Calculated properties

At the DFT (LDA) level, trigonal IrMo2O6 (No. 164) (P = 10 GPa) (remark: not the ground state) shows a D(E) averaged from about 0.2 eV below to about 0.2 eV above EF of 0.462 states/eV per atom, a spin polarisation near the Fermi level of -45.49 % and a largest local magnetic moment (spin contribution) of 1.532 Bohr magnetons.
At the DFT-PBEsol level, cubic tungsten monocarbide (No. 198) shows a 589 nm reflectivity of 54.17 %, a RI at 589 nm of 3.178, an extinction coefficient at 589 nm of 3.206, a RI at 193 nm of 2.625 and an extinction coefficient at 193 nm of 3.212.
According to PBEsol+DMFT, tetragonal Al3WCo2 (No. 115) has a maximum dynamically screened moment of a d shell in the paramagnetic state of 0.136 Bohr magnetons, a max. d-shell μ_inst of 1.375 Bohr magnetons and a quasi-particle mass in units of the bare band mass of 1.152.
At the DFT-PBEsol level, hexagonal Ag2Ba (No. 191) shows a D(E) averaged from about 0.2 eV below to about 0.2 eV above EF of 0.406 states/eV per atom, an average band velocity magnitude at EF of 5.725 10⁵ m/s, a VRH shear modulus G of 16.62 GPa, a Hill-averaged Young's modulus of 43.62 GPa, an elastic stiffness coefficient c11 of 75.29 GPa and an elastic stiffness coefficient c12 of 43.52 GPa.
According to DFT-r2SCAN, VCrB2 (Amm2) (+2.25% biaxial strain in the (001) plane, other dimensions held) has a D(E) averaged from about 0.2 eV below to about 0.2 eV above EF of 0.552 states/eV per atom, an average band velocity magnitude at EF of 3.478 10⁵ m/s, a strain energy of 18.96 meV atom⁻¹ and a ⟨σ∥⟩ (tension positive) of 15.11 GPa.
According to N12, orthorhombic SnAu2SrBa (No. 44) (Imm2 ordered phase, 47% dissimilar pairs) has a D(E) averaged from about 0.4 eV below to about 0.4 eV above EF of 0.399 states/eV per atom.
According to PET-OMat-S (machine-learned potential), PbHgSe2 (P4/mmm) has an E_form of -0.1 eV atom⁻¹.
At the WC level, rhombohedral InZnAsSe (No. 160) (remark: without LO-TO splitting) shows a top zone-centre optical mode of 232 cm^-1.
According to r²SCANh, triclinic Al2Si4S11 (No. 2) has a computed minimum vertical band gap of 3.094 eV.
At the DFT (LDA) level, Ga3Al3Sb2PAs3 (Cm) (-3% uniaxial strain along [100]) shows a computed VBM–CBM gap of 0.5 eV.
According to DFT-PBEsol, hexagonal AgLuO2 (No. 194) has an electron effective mass m* of 0.50 m_0.
At the DFT-r2SCAN level, Tl2Ag2SeS (I-4m2) shows a mass density of 8.175 g cm⁻³, an avg. NN distance rNN of 2.861 Å, a unit cell dimension a of 8.506 Å and a c-axis lattice parameter of 16.52 Å.